DFT results

Compound & System & Theory & Remark & Result \\
\hline
2H-MoS2 (P63/mmc) with Cl on 1% of the S sites (3.7×10²⁰ cm⁻³) & bulk layered crystal, periodic array of neutral dopants, at the undoped r2SCAN+rVV10 lattice, site symmetry m, no spin-orbit coupling & LAK on r2SCAN+rVV10 geometries & not checked against measurements; another form is close in energy, and other methods may prefer it & separation of the K conduction valley above the conduction band edge in the pristine host 0.038 eV; doping-induced change in the K conduction-valley energy relative to the CBM 0.003 eV \\
hafnium-doped 2H-MoTe$_{2}$ (P63/mmc) at a doping level of 5.4×10²⁰ atoms/cm³ (4.17% Mo-site substitution) & bulk van der Waals crystal, ordered neutral dopants, lattice fixed at undoped-host r2SCAN+rVV10 values, mm2 (C2v) site, without spin-orbit coupling & r2SCAN on r2SCAN+rVV10 geometries & not checked against measurements; another form is close in energy, and other methods may prefer it; its carriers are neither clearly free nor bound & separation of the K conduction valley above the conduction band edge in the pristine host 0.139 eV; doping-induced change in the K conduction-valley energy relative to the CBM 0.017 eV; undoped-host depth of the valence-band extremum at K below the valence-band edge 0.071 eV \\